Formula & System & Theory & Remark & Result \\
\hline
otherwise H-passivated Si(001)-2×1 surface & reaction CH3* + H* → CH4(g) (recombinative desorption) at neighbouring atoms of two dimers in one row (Si-CH3 and Si-H), 2.36 nm² supercell & transition-state theory on ωB97M-V//r2SCAN+rVV10 with a CCSD(T) cluster correction & r2SCAN+rVV10 missed its lab check on barriers; a state with two lone dangling bonds may have a lower, spin-polarized form & log₁₀ of the first-order rate constant for barrier crossing at 400 °C, in s⁻¹ -11.8; log₁₀ of the first-order rate constant for barrier crossing at 600 °C, in s⁻¹ -6.1; log₁₀ of the first-order rate constant for barrier crossing at 800 °C, in s⁻¹ -2.4; log₁₀ of the first-order rate constant for barrier crossing at 1000 °C, in s⁻¹ 0.1 \\
H-terminated Si0.5Ge0.5(001)-(2×1) apart from the reaction site, pseudomorphically strained to Si (−2.0%) & reaction SiH2Cl2(g) → SiH2Cl* + Cl* (dissociative adsorption) at the two atoms of one dimer (bare Si and bare Si), 2.36 nm² supercell & transition-state theory on rev-vdW-DF2//r2SCAN+rVV10 & r2SCAN+rVV10 missed its lab check on barriers; one random arrangement of the alloy & log10 of the rate constant in s⁻¹ from the adsorbed state at 800 °C 11.2; log10 of the rate constant in s⁻¹ from the adsorbed state at 1000 °C 11.3 \\
SiO2(101) surface (α-cristobalite) bearing 4.9 OH/nm² as single silanols & reaction O-Hf(C5H5)(NMe2)2* + NH3 → O-Hf(C5H5)(NH2)(NMe2)* + HNMe2 (co-reactant's ligand exchange; following O-H* + HfCp(NMe2)3 → O-Hf(C5H5)(NMe2)2* + HNMe2; the grafted Hf is bonded to one O of the surface), 1.63 nm² supercell & transition-state theory on r2SCAN+rVV10 & this method missed its lab check on barriers; a higher saddle may lie on the way; a lower path may exist & log10 of the rate constant in s⁻¹ from the adsorbed state at 300 °C 3.2; log10 of the rate constant in s⁻¹ from the adsorbed state at 400 °C 4.5 \\